DFT results

[ωB97M-V//PBE0-D3(BJ)] gas-phase reaction BCl(OiPr)2 → BCl(OiPr) + OiPr (remark: not checked against measurements): bond dissociation energy at 298 K (as an enthalpy) = 571.0 kJ/mol, reaction free energy at 298 K and 1 bar = 511 kJ/mol, reaction free energy at 500 K and 1 bar = 468 kJ/mol, reaction free energy at 700 K and 1 bar = 426 kJ/mol
[ωB97M(2)//PBE0-D3(BJ)] gas-phase reaction LaF3 → LaF2 + F (remark: not checked against measurements): bond dissociation energy at 298 K (as an enthalpy) = 639.8 kJ/mol
[ωB97M(2)//PBE0-D3(BJ)] gas-phase reaction BCl2(hfac) → BCl2 + hfac, hfac: hexafluoroacetylacetonato (remark: not checked against measurements): bond dissociation energy at 298 K (as an enthalpy) = 540.9 kJ/mol
[ωB97M-V//PBE0-D3(BJ)] gas-phase reaction Ti(GeH3)Cl3 → TiCl3 + GeH3 (remark: not checked against measurements; unsure, as CCSD(T) disagrees): bond dissociation energy at 298 K (as an enthalpy) = 140.2 kJ/mol, reaction free energy at 298 K and 1 bar = 93 kJ/mol, reaction free energy at 500 K and 1 bar = 59 kJ/mol, reaction free energy at 700 K and 1 bar = 27 kJ/mol
[r2SCAN-D4//PBE0-D3(BJ)] gas-phase reaction SiF3(OCH2CF3) → SiF3 + OCH2CF3 (remark: not checked against measurements): bond dissociation energy at 298 K (as an enthalpy) = 488.9 kJ/mol
[ωB97M(2)//PBE0-D3(BJ)] gas-phase reaction NiCl2(NH3) → NiCl2 + NH3 (remark: this method missed its lab check): bond dissociation energy at 298 K (as an enthalpy) = 118.3 kJ/mol
[ωB97M-V//PBE0-D3(BJ)] gas-phase reaction AuMe3(PF3) → AuMe3 + PF3 (remark: this method missed its lab check): bond dissociation energy at 298 K (as an enthalpy) = 107.5 kJ/mol, reaction free energy at 298 K and 1 bar = 59 kJ/mol, reaction free energy at 500 K and 1 bar = 25 kJ/mol, reaction free energy at 700 K and 1 bar = -8 kJ/mol
[ωB97M(2)//PBE0-D3(BJ)] gas-phase reaction AlCl2(OiPr) → AlCl2 + OiPr (remark: not checked against measurements): bond dissociation energy at 298 K (as an enthalpy) = 478.5 kJ/mol
[r2SCAN-D4//PBE0-D3(BJ)] the gas-phase reaction AlMe(OH)2 → Al(OH)2 + Me (remark: not checked against measurements): bond dissociation energy at 298 K (as an enthalpy) = 324.0 kJ/mol
[ωB97M(2)//PBE0-D3(BJ)] gas-phase reaction CoCp(CO)(NCMe) → CoCp(CO) + MeCN, NCMe: acetonitrile (remark: this method missed its lab check; far from the other functionals; a ground state's spin is unsure): bond dissociation energy at 298 K (as an enthalpy) = 184.2 kJ/mol
[ωB97M-V//PBE0-D3(BJ)] the gas-phase reaction LaCl3(NCMe) → LaCl3 + MeCN, NCMe: acetonitrile (remark: not checked against measurements): bond dissociation energy at 298 K (as an enthalpy) = 105.3 kJ/mol, reaction free energy at 298 K and 1 bar = 69 kJ/mol, reaction free energy at 500 K and 1 bar = 40 kJ/mol, reaction free energy at 700 K and 1 bar = 12 kJ/mol
[ωB97M(2)//PBE0-D3(BJ)] gas-phase reaction HfF4(NH3) → HfF4 + NH3 (remark: not checked against measurements): bond dissociation energy at 298 K (as an enthalpy) = 100.8 kJ/mol